First-principles data

- Al at the Σ9 (221)[1-10] symmetric tilt grain boundary in fcc Ir, substituting on the most compressed Ir site, one solute atom per 0.89 nm²: r2SCAN (remark: this method missed its lab check) energy change on moving the solute from a substitutional site in bulk Ir to the segregation site 0.05 eV